DFT results

DFT (r2SCAN) gives Ba4Y3H17 (R-3) a net moment of 0.0 μB per atom.